First-principles data

r²SCAN run on (001) tetragonal CaZrSb surface (space group No. 139) finished: vacuum work function = 2.2 eV
r2SCAN+rVV10 run on (10-12) trigonal HfZr2C3 surface (space group No. 164) finished: vacuum work function = 4.2 eV
r2SCAN+rVV10 run on ZrNb2C (space group Cmmm), (100) surface finished: vacuum work function = 4.4 eV
r²SCAN run on (11-20) trigonal Ti2Nb3Mo4 surface (space group No. 164) finished: vacuum work function = 4.6 eV
r²SCAN run on (26-1) monoclinic Hf2Ni7 surface (space group No. 12), nonmagnetic calculation finished: vacuum work function = 4.2 eV
r2SCAN+rVV10 run on (21-30) hexagonal Hf5NiSb3 surface (space group No. 193), nonmagnetic calculation finished: vacuum work function = 4.2 eV
r²SCAN run on (01-12) rhombohedral Mg2RuZn3 surface (space group No. 166) finished: vacuum work function = 3.2 eV
r²SCAN run on (11-21) hexagonal YIr3Ga2 surface (space group No. 191) finished: vacuum work function = 4.6 eV
r2SCAN+rVV10 run on Sc6O (space group R-3), (11-20) surface finished: vacuum work function = 3.5 eV
r²SCAN run on (131) orthorhombic TiCo5 surface (space group No. 65) finished: vacuum work function = 4.8 eV
r²SCAN run on (110) tetragonal Fe2NiB surface (space group No. 82) finished: vacuum work function = 4.5 eV
r²SCAN run on Sc3Ga2Ge3 (space group I4cm), (310) surface finished: vacuum work function = 4.2 eV
r²SCAN run on monoclinic CoGe (space group C2/m), (010) surface, no spin finished: vacuum work function = 4.9 eV
r²SCAN run on (112) orthorhombic YMoN2 surface (space group No. 62) finished: vacuum work function = 3.8 eV
r²SCAN run on (111) cubic DyTl surface (space group No. 221) finished: vacuum work function = 3.7 eV
r²SCAN run on TaRuPd2 (space group I4/mmm), (110) surface finished: vacuum work function = 4.3 eV
r²SCAN run on (211) cubic HoIn surface (space group No. 221) finished: vacuum work function = 3.4 eV
r²SCAN run on (101) monoclinic Sc3Te2Se2 surface (space group No. 12) finished: vacuum work function = 3.9 eV
r²SCAN run on (40-1) monoclinic Ir3Ge4 surface (space group No. 12) finished: vacuum work function = 4.4 eV
PBEsol run on BaZnBi2 (space group I4/mmm), (114) surface finished: vacuum work function = 3.5 eV
r2SCAN+rVV10 run on (100) orthorhombic SiS surface (space group No. 62) finished: vacuum work function = 4.0 eV
r²SCAN run on TaAu (space group P4/mmm), (001) surface finished: vacuum work function = 4.3 eV
r²SCAN run on (104) tetragonal Ca3YIn4 surface (space group No. 123) finished: vacuum work function = 3.4 eV
r²SCAN run on (101) orthorhombic HfWSi surface (space group No. 62) finished: vacuum work function = 3.8 eV
r²SCAN run on (0001) hexagonal Hf3Al surface (space group No. 194) finished: vacuum work function = 4.2 eV
r²SCAN run on Nb5GaSb2 (space group I4/mcm), (210) surface finished: vacuum work function = 3.9 eV
r²SCAN run on V3Mn4Al (space group Pmmm), (112) surface finished: vacuum work function = 4.5 eV
r²SCAN run on (10-16) hexagonal GdPt2Sn surface (space group No. 194) finished: vacuum work function = 3.5 eV
r²SCAN run on (102) tetragonal Sc2PdCu surface (space group No. 123) finished: vacuum work function = 3.5 eV
PBEsol run on (0001) D019 Ni3Sn surface, nonmagnetic calculation finished: vacuum work function = 4.8 eV
r²SCAN run on (150) orthorhombic Sr2InN surface (space group No. 63) finished: vacuum work function = 2.7 eV
r²SCAN run on (110) orthorhombic Y6Co2Hg surface (space group No. 71) finished: vacuum work function = 3.3 eV